Simulation summary

- Ga-doped wurtzite Al$_{0.75}$Sc$_{0.25}$N with Ga on 8.33% of cation sites, (0001) growth plane, -2% biaxial strain, disorder represented by a single quasi-random Al$_{32}$Sc$_{12}$Ga$_{4}$N$_{48}$ supercell: r2SCAN+rVV10 mass density ρ 3.679 g cm⁻³, effective polar phonon frequency perpendicular to c 638 cm⁻¹, effective polar phonon frequency along c 555 cm⁻¹
- gaseous MoH(OSi(OSiH3)3)Cl4: ωB97X-V (remark: a species has a lower, rearranged form) net dipole moment 1.69 D
- InGaZnO4 (R3m) with Ce on 11.1% of the Ga sites (1.4×10²¹ cm⁻³), crystal with Ga and Zn in separate layers, periodic array of neutral dopants, at the undoped r2SCAN lattice, no spin-orbit coupling: HSE06 on r2SCAN geometries (remark: not checked against measurements) magnetic moment per dopant atom 1 μB, local magnetic moment of Ce 0.79 μB, magnetic moment on the ligands of Ce -0.04 μB
- nitrogen incorporated in place of oxygen in a low-density amorphous InGaZnO$_{4}$ network (mass density 5.24 g/cm³), for E$_{F}$ at the conduction band minimum and ½N$_{2}$ and ½O$_{2}$ reservoirs, at the oxygen site formerly bound to gallium at 1.81 and 1.85 Å and zinc at 2.01 Å: DD-PBE0 (remark: a learned potential made the glass; not checked against measurements, and a related check on crystals missed; one site in one model; may include the glass's own relaxation; includes a lasting rearrangement of the glass) formation energy in charge state -1 3.54 eV
- (111) surface of cubic bixbyite Y$_{2}$O$_{3}$, initially clean, following adsorption of 6.2 HF nm⁻², A = 1.94 nm² per surface cell: r2SCAN+rVV10 (remark: a rebuilt layer, which a real surface needn't reach; from a provisional projection) baseline mean ICOHP per surviving O–Y back bond, prior to modification, surface O that goes on to bond 1 added H -4.43 eV, mean ICOHP per intact O–Y back bond in the modified surface, surface O carrying 1 added H -2.53 eV
- NbHF$_{4}$···Al(CH$_{3}$)$_{2}$F product complex formed by gas-phase ligand exchange between NbF$_{5}$ and AlH(CH$_{3}$)$_{2}$, spin singlet: PBE0-D3(BJ)//ωB97X-D3(BJ) (remark: not checked against measurements) relative enthalpy ΔH at 298 K (isolated reactants taken as zero) -141.9 kJ mol⁻¹
- W(110) (clean surface), tetrakis(dimethylamido)molybdenum adsorbed on a full inhibitor layer of butanethiol (bound by BuSH → C4H9* + S* + ½ H2; 2.7 per nm²), slab cell with a surface area of 1.48 nm²: transition-state theory on rev-vdW-DF2//r2SCAN+rVV10 (remark: not checked against measurements; with estimated vibrations) Arrhenius activation energy of molecular desorption at 250 °C 0.77 eV, log10 of the molecular desorption rate constant in s⁻¹ at 150 °C 9.4, log10 of the molecular desorption rate constant in s⁻¹ at 250 °C 11.2, log10 of the molecular desorption rate constant in s⁻¹ at 350 °C 12.4
- orthorhombic Pca2_1 Hf$_{0.5}$Zr$_{0.5}$O$_{2}$ doped with Sn on 6.25% of the cation sites, with uncompensated vacancies on 1.56% of the O sites, σ = 0, Hf$_{15}$Zr$_{15}$Sn$_{2}$O$_{63}$ SQS (one configuration), homogeneous P reversal through Pbcm, O anions traversing the metal planes: r2SCAN+rVV10 (remark: this method missed its lab check; real films switch at far lower fields) E$_{c}$ (intrinsic, max. path slope, forward) 14.2 MV/cm, backward-switching intrinsic E$_{c}$, from the steepest gradient of the energy–polarization path 14.1 MV/cm
- beta-Si$_{3}$N$_{4}$ (space group No. 176), selenium replacing nitrogen (Se$_{N}$), 3-fold Si-coordinated N site, mean distance 1.74 Å, total magnetic moment 0 μB for q = -1 and 1 μB for q = -2, metastable configuration for q = -1: HISS (remark: it has rearranged away from the named sites; one charge is never the lowest (negative U); from an extrapolated curve; such barriers missed their lab check, and real ones can be far lower) classical barrier for electron capture at charge state -1 (configuration-coordinate diagram) 0.04 eV
- reaction ZnCl(NC$_{4}$H$_{8}$)(g) → Zn(NC$_{4}$H$_{8}$)(g) + Cl(g), ligand: pyrrolidino: ωB97M-V//ωB97X-D3(BJ) (remark: not checked against measurements) dissociation energy at 0 K 4.62 eV
- the reaction Pt(CH2CHCH2)2* → Pt(CH2CHCH2)* + CH2CHCH2* on Si-terminated PtSi(011) (axes b < a < c): r2SCAN+rVV10//rev-vdW-DF2 (remark: this method puts whole depositions too far uphill) reaction energy with each species adsorbed separately -0.24 eV
- monoclinic HfO$_{2}$, ruthenium in an interstitial position (Ru$_{i}$), charge +2, spin 1, about Ci symmetry, nucleus: O with 1 Ru at 2.00 Å and 3 Hf at 2.18 to 2.21 Å, 2.0 Å from the atom with the most spin, mean of 2 alike: HSE06 (remark: the ground state is unsure) l = 1 component of the spin population in the atom's PAW sphere 0.036 electrons
- AlBr$_{3}$_ad → AlBr$_{2}$_ad + Br_ad on Al-terminated γ-TiAl (110): RPBE//rev-vdW-DF2 activation barrier relative to the adsorbed reactant 0.09 eV, E$_{TS}$ relative to the gas-phase reactant -1.16 eV
- wurtzite GaN (space group No. 186), nitrogen–phosphorus complex (N$_{i}$–P$_{N}$), charge -1, atom: N with 1 P at 1.69 Å and 3 Ga at 1.83 to 2.08 Å, part of the defect: HSE06 ΔSCF on r2SCAN geometries (remark: such values missed their lab check) ΔE$_{B}$(N 1s) relative to the perfect crystal -1.70 eV
- Si-I, vacancy (Va$_{Si}$), charge +1, spin 1/2, about D2d symmetry, nucleus: Si with 4 Si at 2.35 to 2.41 Å, 2.39 Å from the atom with the most spin, mean of 4 alike: r2SCAN on HSE06 geometries (remark: the ground state is unsure; may not be the lowest state of this charge; not fully relaxed; not the lowest state that a search found) atomic spin population (Voronoi partitioning) -0.002 electrons
- reaction between H$_{3}$PO$_{4}$ and Si(OH)$_{3}$(SiH$_{3}$) in aqueous solution giving Si(OH)$_{3}$(OP(O)(OH)$_{2}$) and SiH$_{4}$, 1 M in pure H2O, no dissociation, no explicit solvent waters: ωB97M-V/SMD//B3LYP-D4 (remark: checked against only a few measurements) free energy of reaction ΔG$_{r}$ (T = 25 °C) -122.2 kJ mol⁻¹, electronic energy difference ΔE$_{el}$ (products minus reactants) -126.8 kJ mol⁻¹
- gaseous ReI2: PBE0-D3(BJ) R(Re-I), central atom-ligand 2.604 Å, q$_{IAO}$ of the central Re 0.79 e, QTAIM atomic charge q(Re) at the central atom 0.84 e
- α-Al2O3 (space group R-3c), Si on Al's site, in its lowest form at each charge: HSE06 (remark: not checked against measurements) ΔV$_{rel}$ (q = -1, E$_{F}$ = E$_{V}$) 9.3 Å³, relaxation volume in charge state -1 with the Fermi level at the conduction band minimum 1.1 Å³, dE_f/dε_∥ ((001) biaxial strain, tension positive, charge state -1, E$_{F}$ = E$_{VBM}$) -375 meV/%, dE^f/dε under [100] uniaxial tension, charge state -1, E$_{F}$ = E$_{V}$ -131 meV/%
- gas-phase reaction SiH2(NMe2)2 + H2O → SiH(NMe2)2(OH) + H2: transition-state theory on PBE0-D3(BJ) (remark: not checked against measurements; the barrier from the reactants' complex may be much higher) log10(k′/s⁻¹), with k′ the pseudo-first-order rate constant at 100 Pa co-reactant and 200 °C -10.4, log10(k′/s⁻¹), with k′ the pseudo-first-order rate constant at 100 Pa co-reactant and 300 °C -8.2, log10(k′/s⁻¹), with k′ the pseudo-first-order rate constant at 100 Pa co-reactant and 400 °C -6.7
- Si dangling bond (backed by two N and one O) near the interface of SiO2 on Si3N4, 0.7 Å into the amorphous Si3N4 from interface 2, total charge 0, reaction: Si-H → bare Si + H on a nearby anion: r2SCAN (remark: one path at one site in one model; not checked against measurements) reaction energy 0.67 eV
- O vacancy with added F near the amorphous SiO$_{2}$/amorphous InGaZnO$_{4}$ interface (model 2), 0.5 Å from interface 1 on the amorphous InGaZnO$_{4}$ side: r2SCAN (remark: one site in one model; includes a wider rearrangement of the stack; a lower structure may be missing; not checked against measurements) defect passivation energy, F$_{2}$ molecule reference, mid-gap Fermi level of amorphous InGaZnO$_{4}$ (negative = energy released) -4.20 eV, passivation reaction energy at the midgap Fermi level of amorphous InGaZnO$_{4}$, HF consumed and 1/2 H$_{2}$ formed (negative if exothermic) -1.38 eV
- SiH4 adsorbed on bare C54-TiSi2(001), coverage 0.64 per nm², intact: rev-vdW-DF2 (remark: not checked against measurements; the thin slab distorts; the surface is metastable, as it has a lower form) electronic adsorption energy ΔE$_{ads}$, exothermic negative -0.95 eV
- clean Si(001)-2×1, strained by +3.0% in its plane, with its top layer of Sb, reaction 2 Sb (top layer) → Sb2(g) + a dimer vacancy (desorption of a group V dimer) at the two atoms of one dimer (bare Sb and bare Sb), 2.51 nm² cell: rev-vdW-DF2//r2SCAN+rVV10 (remark: not checked against measurements; for the first to leave a perfect terrace) overall reaction energy, products separated 5.27 eV
- a single Ru adatom on Cu(100) with Al in a quarter of its top layer: transition-state theory on r2SCAN+rVV10 (remark: not checked against measurements; the added element's arrangement is assumed; the prefactor is assumed, and may be tenfold off) Γ$_{ex}$ per path for adatom exchange with a surface atom at 25 °C 0.00023 s⁻¹, Γ$_{ex}$ per path for adatom exchange with a surface atom at 100 °C 0.41 s⁻¹, Γ$_{ex}$ per path for adatom exchange with a surface atom at 250 °C 2100 s⁻¹, Γ$_{ex}$ per path for adatom exchange with a surface atom at 400 °C 230000 s⁻¹